Simulation summary

Compound & Space group & Functional & Result \\
\hline
Fe$_3$Ga$_4$ & C2/m, monoclinic & r2SCAN & stiffness matrix element C$_{46}$ -1.8 GPa \\
RhPtZn4Si2 & P-6m2 & r2SCAN & stiffness matrix element C$_{11}$ 282 GPa; stiffness matrix element C$_{12}$ 165 GPa; stiffness matrix element C$_{13}$ 56.4 GPa; stiffness matrix element C$_{33}$ 260 GPa; stiffness matrix element C$_{44}$ 42.3 GPa \\
C$_6$H$_8$Cl$_2$N$_2$O$_2$Zn & Pc, monoclinic & r2SCAN+rVV10 & stiffness matrix element C$_{44}$ 3.3 GPa; stiffness matrix element C$_{55}$ 16.6 GPa; stiffness matrix element C$_{66}$ 6.7 GPa; stiffness matrix element C$_{15}$ -6.4 GPa; stiffness matrix element C$_{25}$ 0.9 GPa; stiffness matrix element C$_{35}$ -8.9 GPa \\
MnHfO$_4$ & P2/c, monoclinic & r2SCAN+U & stiffness matrix element C$_{11}$ 394 GPa; stiffness matrix element C$_{12}$ 145 GPa; stiffness matrix element C$_{13}$ 166 GPa; stiffness matrix element C$_{22}$ 255 GPa; stiffness matrix element C$_{23}$ 85.0 GPa; stiffness matrix element C$_{33}$ 426 GPa \\
C$_{28}$H$_{28}$CuN$_{14}$ & P$\bar{1}$, triclinic & r2SCAN+rVV10 & stiffness matrix element C$_{24}$ 1.8 GPa; stiffness matrix element C$_{25}$ -0.2 GPa; stiffness matrix element C$_{26}$ -1.4 GPa; stiffness matrix element C$_{34}$ -3.6 GPa; stiffness matrix element C$_{35}$ 8.2 GPa; stiffness matrix element C$_{36}$ -3.2 GPa \\
Hf$_2$ZrNiPd$_3$As$_4$ & Pm, monoclinic & r2SCAN & stiffness matrix element C$_{44}$ 59.0 GPa; stiffness matrix element C$_{55}$ 52.3 GPa; stiffness matrix element C$_{66}$ 76.6 GPa; stiffness matrix element C$_{15}$ 2.6 GPa; stiffness matrix element C$_{25}$ -0.2 GPa; stiffness matrix element C$_{35}$ 8.0 GPa \\
La6C2O3N & C2/m & r2SCAN & stiffness matrix element C$_{44}$ 64.1 GPa; stiffness matrix element C$_{55}$ 64.0 GPa; stiffness matrix element C$_{66}$ 66.0 GPa; stiffness matrix element C$_{15}$ -4.2 GPa; stiffness matrix element C$_{25}$ 4.0 GPa; stiffness matrix element C$_{35}$ 0.2 GPa \\
BaCoOS & Cmcm, orthorhombic & r2SCAN & stiffness matrix element C$_{11}$ 126 GPa; stiffness matrix element C$_{12}$ 60.9 GPa; stiffness matrix element C$_{13}$ 22.6 GPa; stiffness matrix element C$_{22}$ 103 GPa; stiffness matrix element C$_{23}$ 32.1 GPa; stiffness matrix element C$_{33}$ 151 GPa \\
Ni3Sn2 & R-3m & r2SCAN & stiffness matrix element C$_{11}$ 232 GPa; stiffness matrix element C$_{12}$ 114 GPa; stiffness matrix element C$_{13}$ 77.2 GPa; stiffness matrix element C$_{33}$ 198 GPa; stiffness matrix element C$_{44}$ 53.3 GPa; stiffness matrix element C$_{14}$ -2.9 GPa \\
YNpO4(OH)2 & P-1 & r2SCAN & stiffness matrix element C$_{24}$ 12.0 GPa; stiffness matrix element C$_{25}$ 7.9 GPa; stiffness matrix element C$_{26}$ -3.1 GPa; stiffness matrix element C$_{34}$ -12.5 GPa; stiffness matrix element C$_{35}$ -3.6 GPa; stiffness matrix element C$_{36}$ -2.6 GPa \\
BaGaF$_5$ & P2$_1$, monoclinic & r2SCAN & stiffness matrix element C$_{46}$ 4.5 GPa \\
NiIr & Pmmn & r2SCAN & stiffness matrix element C$_{11}$ 506 GPa; stiffness matrix element C$_{12}$ 154 GPa; stiffness matrix element C$_{13}$ 181 GPa; stiffness matrix element C$_{22}$ 489 GPa; stiffness matrix element C$_{23}$ 165 GPa; stiffness matrix element C$_{33}$ 472 GPa \\
SrHfV$_2$O$_8$ & C2/m, monoclinic & r2SCAN & stiffness matrix element C$_{46}$ -7.2 GPa \\
C5H9Al3FN2O12P3 & P-1 & r2SCAN+rVV10 & stiffness matrix element C$_{11}$ 60.4 GPa; stiffness matrix element C$_{12}$ 33.8 GPa; stiffness matrix element C$_{13}$ 26.1 GPa; stiffness matrix element C$_{22}$ 118 GPa; stiffness matrix element C$_{23}$ 30.6 GPa; stiffness matrix element C$_{33}$ 70.9 GPa \\
PrMoO$_4$Br & P$\bar{1}$, triclinic & r2SCAN & stiffness matrix element C$_{24}$ 5.8 GPa; stiffness matrix element C$_{25}$ -1.3 GPa; stiffness matrix element C$_{26}$ -4.5 GPa; stiffness matrix element C$_{34}$ 9.6 GPa; stiffness matrix element C$_{35}$ 3.6 GPa; stiffness matrix element C$_{36}$ -7.1 GPa \\
C-type InP3O9 & Cc & r2SCAN & stiffness matrix element C$_{44}$ 36.2 GPa; stiffness matrix element C$_{55}$ 38.1 GPa; stiffness matrix element C$_{66}$ 49.2 GPa; stiffness matrix element C$_{15}$ -14.8 GPa; stiffness matrix element C$_{25}$ 1.6 GPa; stiffness matrix element C$_{35}$ 2.1 GPa \\